Calculated properties

Compound  System  Method  Remark  Result
bare cubic TaN(100), distorted  surface Ta atom (bonded to 5 N, and to O of the adsorbate; 0.1 Å below the adsorbate-free surface's top heavy atom) beside reacted N2O (split into N2 (on Ta) and O (on Ta)), coverage 0.65 per nm²  r2SCAN ΔSCF on r2SCAN+rVV10 geometries  its lab check passed, but had no case like this; the thin slab distorts; the surface is metastable, as it has a lower form; the slab is probably too thin, so it may be 0.4 eV off; its calibration, in a metal, may not carry over; other products may be lower  BE(Ta 4f7/2) relative to the Fermi edge with single-line experimental calibration 24.67 eV
gaseous InCl2(NMe3)  name: dichloro(trimethylamine)indium  binary-encounter-Bethe (BEB) theory on Hartree-Fock orbitals with an ωB97M-V threshold  not checked against measurements  maximum of the total ionization cross section σ_ion(E) for electron collisions 20.0 Å²; peak position of the electron-impact ionization cross section 75 eV
H adatom on the Rh(111) surface with an initial CH3 areal density of 6.0 nm⁻²  A = 1.01 nm²  rev-vdW-DF2  the search may have missed a lower arrangement of the layer  minimum adsorbate–surface H–Rh distance 1.84 angstrom
gas-phase dissociation Rh(cod) → Rh + cod  cod: 1,5-cyclooctadiene  r2SCAN-D4//ωB97X-D3(BJ)  not checked against measurements; a ground state's spin is unsure; an atom's spin-orbit lowering may be too small  bond dissociation energy D_0 3.15 eV
Si(100)-2×1:H, with a single H on every dimer atom  reaction [C4H9O3P]H* + Hf(NMe2)4 → [C4H9O3P]Hf(NMe2)3* + HNMe2 (Hf(NMe2)4 = tetrakis(dimethylamido)hafnium) at a full inhibitor layer of butylphosphonic acid (bound by BuPO3H2 + H* → PC4H10O3* + H2; 5.1 per nm²), 10 Pa gas pressure, 1.18 nm² cell  transition-state theory on optB88-vdW//r2SCAN+rVV10  not checked against measurements; from a constrained structure, not a true saddle; the final products' energy is unknown; with estimated vibrations  log₁₀ of the net reaction rate per surface site (s⁻¹) at 150 °C, side reactions ignored -47.3; log₁₀ of the net reaction rate per surface site (s⁻¹) at 250 °C, side reactions ignored -39.3; log₁₀ of the net reaction rate per surface site (s⁻¹) at 350 °C, side reactions ignored -33.8
methyl-terminated amorphous SiO2 with residual OH (2.8 Si-CH3 and 1.4 OH per nm²), a model of SiOCH  reaction Hacac → acac* + H* (by O-H scission, opening one of the surface's Si-O bonds; Hacac = acetylacetone (enol)), supercell area of 1.45 nm²  r2SCAN+rVV10  this method missed its lab check on barriers; a lower path may exist; one patch of a glass that a learned potential made; the slab may have a lower form  ΔE‡ (from the adsorbed state) 1.67 eV; apparent barrier (transition state vs. separated reactants) 0.83 eV
two-atom system of uncharged Rb and Cs in free space  μ < 0 if Cs is δ−, lowest-energy electronic solution found  scalar-relativistic r2SCAN  -  dipole moment at a separation of 0.8 Å -0.31 D; dipole moment at a separation of 0.9 Å 0.00 D; dipole moment at a separation of 1 Å 0.06 D; dipole moment at a separation of 1.1 Å 0.35 D; dipole moment at a separation of 1.2 Å 1.09 D; dipole moment at a separation of 1.3 Å 1.11 D
an O vacancy in amorphous In-Ga-Zn oxide (In:Ga:Zn = 4:1:1)  Fermi level at the conduction band minimum, against ½O2  r2SCAN  a learned potential made the glass; not checked against measurements  standard deviation over samples of the lowest formation energy among all sites, charge +2 0.22 eV; standard deviation over samples of the lowest formation energy among all sites, charge 0 0.13 eV
an isolated pair of neutral Rh and Re atoms  lowest electronic state found  scalar-relativistic r2SCAN  -  excitation energy from the lowest to the next electron configuration found at 1.6 Å 0.35 eV; excitation energy from the lowest to the next electron configuration found at 1.8 Å 0.06 eV; excitation energy from the lowest to the next electron configuration found at 2 Å 0.08 eV; excitation energy from the lowest to the next electron configuration found at 2.2 Å 0.29 eV
hydroxylated anatase TiO2(001) [4.7 terminal OH nm⁻², 4.7 OH nm⁻² → Cl]  removal of one surface atom as TiCl4(g), cell area 1.28 nm²  HSE06//r2SCAN+rVV10  not checked against measurements; an upper bound  energy cost of removal at the easiest site found, with any ligands abstracted from the surface 3.64 eV
reaction Ti(N(CH3)2)N* → TiN* + N(CH3)2* on N/Ti-terminated TiN(100)  -  RPBE//rev-vdW-DF2  -  E_TS − E_IS, with the adsorbed reactant as initial state 1.85 eV
reduced-density amorphous InGaZnO4 (ρ = 4.75 g cm⁻³)  O atom (bonded to 1 In, 1 Ga and 1 Zn; 3.82 Å from the defect) at interstitial H (charge -1; as H on metal; nearest metals In at 1.8 Å, Ga at 2.8 Å, In at 3.1 Å, In at 3.1 Å and Zn at 3.2 Å)  r2SCAN  not checked against measurements; a learned potential made the glass; usually not the lowest form at this charge; without the cell's charged background, about 0.2 eV higher per unit of positive charge; with the core hole its sign may differ  O 1s XPS binding energy shift (initial-state approximation) referenced to the mean of all O sites in the defect-free film -0.01 eV; initial-state chemical shift of the O 1s XPS binding energy from the same atom's defect-free value -0.03 eV